First-principles data

According to r2SCAN+rVV10, a surface Ti atom (bonded to 7 Si, and to C of the adsorbate; level with the adsorbate-free surface's top heavy atom) beside intact adsorbed BMe3 on bare (001) surface of C54-TiSi2 (at a coverage of 0.64/nm²) (remark: the thin slab distorts; the surface is metastable, as it has a lower form; a bond of the surface opens) has a shortest bond length Ti-Si of 2.57 Å, a longest bond length Ti-Si of 2.85 Å and a bond length Ti-C (to the adsorbate) of 2.68 Å.